DFT results

akimotoite (MgSiO3) (R-3, No. 148), Au_Si defect, 1 in every 8 substituted by PBEsol -> total spin moment m_s of the cell 1 μB, largest on-site spin moment 0.354 μB
Ga2GeO5 (Pnnm, No. 58), C_Ga defect (5-fold site), 1 in every 8 substituted by TASK (remark: doubtful) -> total spin moment m_s of the cell 0.500 μB, largest on-site spin moment 0.200 μB